1. magnesium hafnate (R-3): DFT (PBE) energy of formation -3.20 eV per atom
2. GdNd4Ru8Pb15 (Pm): PBE+U energy of formation -0.01 eV per atom
3. TiVO4 (I-4m2): DFT-LDA (remark: doubtful: it includes the strain energy of another functional's geometry) energy of formation -2.97 eV per atom
4. HfTa3C4 (Pm-3m): r2SCAN meta-GGA energy of formation -0.85 eV per atom
5. Sn3Si5 (P3m1): PET-OMAD-S (machine-learned potential) energy of formation 0.17 eV per atom
6. SnSSe (C2/m): PBE+D3(BJ) energy of formation -0.44 eV per atom
7. Cd2ZnSe3 (P3m1): DFT-LDA energy of formation -0.48 eV per atom
8. Ge2Se3S, two-dimensional crystal: PW91 (remark: doubtful: it includes the strain energy of another functional's geometry) energy of formation -0.13 eV per atom
9. Cs5Sr2Bi3 (I4/mmm): PET-OMat-S (machine-learned potential) energy of formation -0.51 eV per atom
10. Sn2Si4C5Ge (Pm): DFT (PBEsol) (remark: doubtful: it includes the strain energy of another functional's geometry) energy of formation 0.30 eV per atom
11. cubic PbTiO3 (Pm-3m): DFT (PBE) energy of formation -2.27 eV per atom [measured: PbTiO3 (macedonite, P4mm): formation enthalpy -1198.7 kJ/mol, or -2.4847 eV/atom (298.15 K)]
12. AsSbSe2Te (P2/m): rev-vdW-DF2 energy of formation -0.11 eV per atom
13. In2Ga3As5 (R3m): PET-OMat-S+D3(BJ) (machine-learned potential) energy of formation -0.21 eV per atom
14. SnGeTe2 (Pm): PET-OMat-S (machine-learned potential) energy of formation -0.19 eV per atom
15. InGaSb2 (P3m1): DFT (PBE) energy of formation -0.14 eV per atom
16. Hf2Mo2C3N (R3m): DFT (PBEsol) (remark: doubtful: it includes the strain energy of another functional's geometry) energy of formation -0.70 eV per atom